Calculated properties

crystal; symmetry; system; theory; remark; result
interstitial hydrogen close to the interface between Al2O3 and Al0.25Ga0.75N(0001); -; 2.4 Å into the Al0.25Ga0.75N from interface 2, the N face, (000-1), of Al0.25Ga0.75N against Al2O3, bonded to 1 N at charge +1, bonded to 2 Al + 1 Ga at charge -1; HSE06; one site in one model; "net spin polarization N↑ − N↓ in charge state +1 0.00 Bohr magnetons; nearest-neighbor distance of the H atom, to N, charge state +1 1.014 angstrom; net atomic charge on the H atom from IAO population analysis, charge state +1 0.26 e"
first intermediate in the aqueous cleavage of the Zr-O bond of ZrF3-OSi(OH)3 (a cluster model of a silicate of Zr) by HF; -; "3 further explicit waters, etchant at 1 mol/L, a path on which the metal first binds the new group; at this point: with the bond whole and a new group other than water on the metal"; ωB97M-V/SMD//B3LYP-D4; -; "Zr-O WBO (bond to leaving group) 0.67; IAO atomic charge at the Zr centre 1.87 e; IAO partial charge of the leaving oxygen atom -0.99 e"
amorphous SnO2; -; reaction Sn-O + CH3OH → Sn-OCH3 + H-O of one molecule with one Sn-O bond, at one 1.93 Å bond picked for a low transition state, with the attacked Sn bonded to 5 O, and the leaving O to 2 Sn at an angle of 141° to the bond; r2SCAN on r2SCAN+rVV10 geometries; "the same calculation in r2SCAN+rVV10 missed its lab check on reaction energies; a learned potential made the glass; other bonds change too; the search is unsure in glasses with a metal; the attacked bond doesn't fully break"; overall reaction energy from the free gas molecule and guest-free glass to the product (negative if downhill) 1.16 eV
an extra Ar atom in amorphous Ti35Si22N43; -; in one cell, at the most stable site, with nearby atoms N 2.68, N 2.69, Ti 2.69, N 2.74, Ti 2.97, N 3.01, Ti 3.01, Ti 3.03, N 3.04, N 3.05, Ti 3.05, Ti 3.44 Å away; r²SCAN; "a most stable site has a host atom moved to another place, and a lower one may have been missed; a learned potential made the glass"; "Ar vibrational frequency (frozen host, lowest of three modes) 147 cm⁻¹; second-highest of the three vibrational frequencies of Ar in the frozen host 205 cm⁻¹; wavenumber of the highest of three localised argon modes in a rigid host 236 cm⁻¹"
BN; F-43m, #216; Ni substituting for B, charge -1, spin 1, about Cs symmetry, nucleus: B with 4 N at 1.51 to 1.59 Å, 2.58 Å from the atom with the most spin, mean of 2 alike; HSE06; in a test radical the isotropic part was over 25% off the all-electron value; "isotropic component of the boron-11 hyperfine interaction -1.33 MHz; dipolar hyperfine coupling T of ¹¹B (A∥ = a_iso + 2T) 1.19 MHz"
monoclinic HfO2(010) slab contacted on both sides by TiN(001), with a surplus of 7.5 O atoms nm⁻²; -; "Ti atom (bonded to 5 N at 2.08 to 2.17 Å and 1 O at 2.09 Å; bonded to the added O; 4.4 Å into the electrode from the electrode's other outer plane) at interstitial O (2.4 Å into the electrode from the electrode's outer plane) in a stack"; r2SCAN ΔSCF; "atoms' shifts narrowly missed their lab check; one small model of the interface; includes a wider rearrangement of the stack"; "Ti 2p3/2 BE (vs. E_F, calibrated to one measured line) 455.13 eV; Ti 2p core-level shift relative to the mean binding energy inside the defect-free electrode -0.01 eV"
MoCl5 on hydroxyl-covered β-Ga2O3(010), terminal OH density 5.8 nm⁻², bridging OH density 5.8 nm⁻²; -; coverage 0.73 per nm², reacted: MoOCl5 (with O from the surface, on Ga); r2SCAN+rVV10; "not checked against measurements; other products may be lower"; reactive adsorption energy relative to the gas-phase molecule (negative = exothermic) -2.67 eV
Al3Ni2; P-3m1, #164; vacancy-assisted Hf migration, substitutional on the Al site, paired with V_Al; optB86b-vdW on r2SCAN geometries; "not checked against measurements; the host rearranges differently round the pair and the lone vacancy; in the lowest pair an atom of Ni has filled the Al vacancy and left its own site empty"; vacancy–solute binding energy, positive for attraction 0.74 eV
pristine 4H-SiC(11-20) slab after HCl adsorption at 14.9 per nm²; -; removal of one surface atom as CCl4(g), A = 1.07 nm² per surface cell; RPBE//r2SCAN+rVV10; "not checked against measurements; a rebuilt layer, which a real surface needn't reach; an upper bound"; ΔE_removal at the most favorable site found, with any ligands drawn from the surface 5.58 eV
amorphous In-Ga-O with In:Ga = 2:1; -; "O atom (neighbours In at 2.11 Å (which has 5 O), In at 2.12 Å (6 O), In at 2.29 Å (5 O), In at 2.57 Å (6 O); 2.57 Å from the defect) at an O vacancy (charge 0; the missing O was bonded to 3 In; nearest metals In at 1.6 Å, In at 1.9 Å, In at 2.3 Å, In at 3.3 Å and In at 3.5 Å)"; r²SCAN; "such values missed their lab check; a learned potential made the glass"; "¹⁷O quadrupolar coupling constant C_Q -3.40 MHz; EFG asymmetry parameter η 0.51"
amorphous InGaZnO_x (In/Ga/Zn molar ratio 1/3/6); -; O atom (neighbours Zn at 1.95 Å (which has 4 O), In at 2.11 Å (6 O), In at 2.13 Å (5 O)), pristine structure from quench run 7, 1 eV line broadening, absolute energy scale set by the measured peak of ZnO; LAK with a full core hole on r2SCAN geometries; "such values missed their lab check; a learned potential made the glass"; "O K-edge onset energy (σ = 0.25 Mb) 531.02 eV; O K-edge absorption centroid position in the 528–548 eV window 538.19 eV; O K-edge NEXAFS peak position (1st of 3) 532.6 eV; absorption peak position E_peak at the O K edge (peak 2 of 3) 537.7 eV; O K-edge XANES peak position (peak 3 of 3) 543.5 eV"
the aqueous cleavage of the Si-N bond of SiF3-N(SiH3)2 (a cluster model of silicon nitride) by acid hydrolysis with H3O⁺; -; 1 further explicit water, etchant at 1 mol/L, associative path; r2SCAN-D4/SMD//B3LYP-D4; "this method missed its lab check; with so few waters the barrier may be far off; ωB97M-V's Si-N barriers are far below those from measured etch rates"; "activation free energy at 25 °C (largest rise from the reactants or any earlier minimum) 93.0 kJ mol⁻¹; log10 of the reaction rate per bond in 1/s from the Eyring equation at 25 °C with 1 M etchant -3.5"
Si-Si bond oxidation in an aqueous medium with HO2⁻ as the oxidant (silicon represented by a SiH2(SiH3)-SiH3 cluster); -; cluster-continuum, 1 added explicit waters, etchant at 1 M, stepwise oxidative path; ωB97M-V/C-PCM//B3LYP-D4; "this method missed its lab check; with so few waters the barrier may be far off"; "activation free energy at 25 °C (largest rise from the reactants or any earlier minimum) 26.1 kJ mol⁻¹; log10 of the reaction rate per bond in 1/s from the Eyring equation at 25 °C with 1 M etchant 8.2"
CuAu-I AlGaAs2; -; Re substituting for Ga, atomically ordered alloy; r2SCAN with HSE06 band edges; such peaks were too low in GaN; PL peak position for radiative electron capture by the +1 charge state 1.13 eV
gaseous Ga(NEt2)2; -; name: bis(diethylamido)gallium; G0W0@ωB97X-D3(BJ)//ωB97X-D3(BJ); not checked against measurements; "vertical ionization energy from occupied level 13 (counted from the HOMO, degenerate levels as one) 13.6 eV; vertical ionization energy from occupied level 14 (counted from the HOMO, degenerate levels as one) 14.2 eV; vertical ionization energy from occupied level 15 (counted from the HOMO, degenerate levels as one) 14.4 eV; vertical ionization energy from occupied level 16 (counted from the HOMO, degenerate levels as one) 15.3 eV; vertical ionization energy from occupied level 17 (counted from the HOMO, degenerate levels as one) 15.6 eV; vertical ionization energy from occupied level 18 (counted from the HOMO, degenerate levels as one) 15.9 eV"
GaF3(01-12) at its fivefold site; -; top Ga atom (originally bonded to 5 F) carrying 1 CF3COO (the surface has 1 F fewer), 2.01 nm² cell; r2SCAN+rVV10; -; "net Bader charge on the Ga atom 2.23 e; total ligand charge by Bader partitioning -0.65 e; Δz(Ga), outward positive 0.19 angstrom; length of the shortest bond between Ga and a surface atom 1.87 angstrom; number of remaining Ga–surface bonds 5"
TMS-functionalized α-cristobalite SiO2(101) with 2.4 O-TMS and 2.4 OH per nm²; -; "C atom (in a molecule with no bond to the surface; bonded to 3 H and C; 2.2 Å above the adsorbate-free surface's top heavy atom) of intact adsorbed Hf(MeCp)2Me(OMe), coverage 0.61 × 10¹⁴ cm⁻²"; r2SCAN ΔSCF on r2SCAN+rVV10 geometries; "its lab check passed, but had no case like this; one of several forms of this termination"; C 1s binding energy (referenced to the vacuum level of the adsorbate-free surface, calibrated to one measured line) 289.68 eV
alpha-Al2O3; R-3c; Cl on O's site next to interstitial O, charge 0, spin 1/2, about C1 symmetry, nucleus: Al with 7 O at 1.86 to 2.17 Å, 1.86 Å from the atom with the most spin; DD-PBE0 on HSE06 geometries; "this charge is never the stable one; the isotropic part lacks core polarization"; "²⁷Al Fermi contact coupling A_iso -35.8 MHz; axial part b of the aluminum-27 hyperfine interaction (A∥ = A_iso + 2b) 0.83 MHz"
C; Fd-3m, #227; S-vacancy complex, charge 0, atom: C with 4 C at 1.54 to 1.57 Å, 3.1 Å from the defect; HSE06 ΔSCF on r2SCAN geometries; "such values missed their lab check; one k-point can split like atoms by about 0.3 eV"; C 1s core-level binding energy shift from the defect-free crystal 0.14 eV
O3* → O2* + O* on Ru(0001) already carrying 5.9 × 10¹⁴ Cl adatoms/cm²; -; lateral cell area: 1.02 nm²; optB88-vdW//rev-vdW-DF2; "the same calculation in rev-vdW-DF2 missed its lab check on clean surfaces' barriers; no saddle, as the path falls straight to the products; the top lies below the separated reactants or products"; "highest energy on the proposed pathway, referenced to products adsorbed on separate slabs 2.78 eV; peak energy of the proposed reaction pathway with respect to the gaseous reactant -3.08 eV"
Al substituting for Ru at the coincidence interface of RuAl(110) with Si-terminated 3C-SiC(111); -; one antisite atom per 1.64 nm², matched at 13:20 surface cells, rotated by 16.1°, SiC strained by 0.8% and -1.3%; PBEsol; "not checked against measurements; an idealized interface, with no sites tried inside the SiC"; E_seg,min (from a substitutional site in bulk RuAl, negative if bound) -0.40 eV
HfSiO4; I41/amd; La on Hf's site, charge 0, spin 1/2, about C1 symmetry, nucleus: Si with 4 O at 1.59 to 1.65 Å, 1.65 Å from the atom with the most spin; DD-PBE0 on HSE06 geometries; "the defect's images may have set the spin's place; the isotropic part lacks core polarization"; "isotropic hyperfine interaction with the ²⁹Si nucleus 25.5 MHz; anisotropic ²⁹Si hyperfine constant b (A∥ = a + 2b) -0.94 MHz"
amorphous In-Zn-O with In:Zn = 5:1; -; "In atom (with a share of the trapped electrons; neighbours O at 2.06, 2.06, 2.15 and 2.41 Å; nearest metal In at 2.83 Å; 4.22 Å from the defect) at interstitial H (charge -1; as a hydroxyl; nearest metals In at 2.6 Å, In at 3.0 Å, In at 3.0 Å, In at 3.3 Å and In at 3.3 Å)"; r²SCAN; "such values missed their lab check, which had only other elements; a learned potential made the glass; the structure isn't a minimum in HSE06; it may ionize in a larger cell; metals trap two of the electrons, and in HSE06 such forms are almost never as stable as charge +1; includes a lasting rearrangement of the glass"; "¹¹⁵In NQCC (C_Q) 201 MHz; EFG asymmetry parameter η 0.47"
Zn4SeS3; P-43m, #215; Au interstitial, atomically ordered alloy; r²SCAN; -; "Q_Bader(Au), q = +1 0.03 e; Q_Bader(Au), q = -1 -0.50 e"
zinc-blende AlAs; -; complex formed by Be substituting for Al and Te substituting for As, charge state 0, C_3v symmetry; HSE06 at r2SCAN's lattice; -; average distance between the defect Be and its 3 neighbouring As atoms in a supercell of 64 lattice sites sampled at a single k-point 2.269 angstrom
Si; Fd-3m, #227; Si-site Pd impurity at the 90-degree Shockley partial dislocation, Burgers vector 1/6⟨112⟩, line along ⟨110⟩, glide plane (111), core structure: glide set, with the single-period reconstruction, one defect per 15.4 Å of line; HSE06 on r2SCAN geometries; not checked against measurements; "most stable charge state at the dislocation core with the Fermi level at mid-gap 0.00 e; stable q (bulk site, E_F − E_V = E_g/2) 0.00 e; Fermi level above the bulk VBM at which the defect at the core changes between charge states 0 and -1 0.88 eV; Fermi level above the bulk VBM at which the defect in the bulk changes between charge states +2 and +1 0.07 eV; Fermi level above the bulk VBM at which the defect in the bulk changes between charge states +1 and 0 0.36 eV; Fermi level above the bulk VBM at which the defect in the bulk changes between charge states 0 and -1 0.87 eV"
baddeleyite-type HfO2; -; complex formed by W substituting for Hf and Y substituting for Hf, charge -1, spin 1, about C1 symmetry, nucleus: Hf with 7 O at 2.00 to 2.29 Å, 3.4 Å from the atom with the most spin; r2SCAN on HSE06 geometries; "hardly checked against measurements for such a metal; the isotropic part lacks core polarization"; "¹⁷⁷Hf Fermi contact hyperfine interaction 3.66 MHz; dipolar ¹⁷⁷Hf hyperfine coupling constant T (A∥ = a_iso + 2T) 0.39 MHz"
AlSb; F-43m, #216; recoil event initiated on the antimony sublattice, struck atom bonded to 4 Al, 144 atoms per cell, 0 K, momentum transfer along [-0.2 -1 -0.57], 29° off the direction to a bonded atom, Al lying 2.3 Å downrange at a lateral offset of 1.3 Å; r2SCAN molecular dynamics; -; peak displacement of the struck atom (17.2 eV recoil) 3.58 angstrom
dangling bond of Ge3≡Ge• type near the Ge(001)/Al2O3 interface; -; 0.6 Å into the Ge from interface 2, the lower (001) face of Ge against Al2O3, total charge 0, reaction: among the atoms of Ge• + HCl, a step that breaks O-Al, Al-Cl, O-H and Al-Cl and forms Ge-Cl, Ge-H and Al-O; r²SCAN; "one path at one site in one model; a more direct path may be much lower; more than one step, with one saddle converged; not checked against measurements"; E_TS relative to neutral DB + HCl(g) 1.47 eV
otherwise hydrogen-terminated Ge(001) 2x1 surface; -; reaction Si(SiH3)4(g) → Si(SiH3)3* + SiH3* (dissociative adsorption) at the two atoms of one dimer (bare Ge and bare Ge), lateral cell area of 2.56 nm²; transition-state theory on HSE06-D3(BJ)//r2SCAN+rVV10 with a ωB97M-V cluster correction; "r2SCAN+rVV10 missed its lab check on barriers; a lower path may exist"; "log10 of the rate constant in s⁻¹ from the adsorbed state at 300 °C 2.4; log10 of the rate constant in s⁻¹ from the adsorbed state at 400 °C 3.8; log10 of the rate constant in s⁻¹ from the adsorbed state at 500 °C 4.9"
acetic acid adsorbed on GaAs(110), with one OH on each top Ga and one H on each top As; -; not dissociated, surface concentration 0.74E14 cm-2; r2SCAN+rVV10; "not checked against measurements; the surface is metastable, as it has a lower form"; adsorption energy (negative if bound) -0.96 eV
CH3CCH* on Al/Ni-terminated NiAl(110) precovered with 5.3 Al(CH3)/nm²; -; lateral cell area: 0.94 nm²; RPBE//rev-vdW-DF2; the same calculation in rev-vdW-DF2 missed its lab check on clean surfaces; "adsorption energy E_ads (negative = bound) -0.53 eV; ΔΔE_ads vs. clean surface (positive = weaker binding) 0.60 eV"